{"compound": "Sc2FeAuC", "space_group": "#123", "method": "r2SCAN meta-GGA", "abs(m_spin) on Fe (SOC) [μB]": 2.02}
{"compound": "Ca4Rh8P7", "space_group": "#11", "method": "r2SCAN meta-GGA", "plasma frequency [eV]": 2.29, "v_F,rms [×10⁵ m/s]": 2.71, "ρλ [×10⁻¹⁶ Ω m²]": 27.5, "smallest intraband plasma frequency [eV]": 1.42, "largest principal value of ω_p [eV]": 3.18, "figure of merit ρλ along the optimal transport axis [×10⁻¹⁶ Ω m²]": 15.5}
{"compound": "Na2Bi5AuO11", "space_group": "P4/mbm", "method": "r2SCAN meta-GGA", "pressure coefficient of the band gap dE_g/dP [meV/GPa]": 10.2, "theoretical volume deformation potential of the band gap a_V [eV]": -0.83, "theoretical V(∂E_g^dir/∂V) [eV]": -2.91, "bulk modulus [GPa]": 81.6}
{"compound": "Y2PtAuIn4", "space_group": "#38", "method": "r2SCAN meta-GGA", "bare Drude plasma energy [eV]": 3.48, "lowest of the three principal unscreened plasma energies [eV]": 2.93, "energy of the lowest plasmon mode [eV]": 12.32, "plasmonic FOM (−Re ε/Im ε) at 633 nm": 0.05, "solar absorptance of an opaque sample [%]": 44, "T_lum (film thickness 10 nm) [%]": 20}
{"compound": "FeC4O4Br2", "space_group": "#5", "method": "r2SCAN+U+rVV10", "formation enthalpy [eV per atom]": -0.6}
{"compound": "PdAuF5", "space_group": "P-1", "method": "r2SCAN meta-GGA", "pressure coefficient of the band gap dE_g/dP [meV/GPa]": -9.1, "theoretical volume deformation potential of the band gap a_V [eV]": 0.28, "theoretical V(∂E_g^dir/∂V) [eV]": 0.42, "relative change in magnetic moment per unit volumetric strain, (dM/M)/(dV/V)": 0.06, "bulk modulus [GPa]": 31.3}
{"compound": "Na2BeGe2O6", "space_group": "#43", "method": "r2SCAN meta-GGA", "m_e* along b [m0]": 0.45, "electron effective mass m_e* along the c direction [m0]": 0.46, "electron effective mass along a [m0]": 0.47}
{"compound": "NbCoRhGa", "space_group": "#216", "method": "r2SCAN meta-GGA", "average net Bader charge per Nb atom [e]": 1.24, "average net Bader charge per Co atom [e]": -0.22, "average net Bader charge per Rh atom [e]": -1.18, "average net Bader charge per Ga atom [e]": 0.15}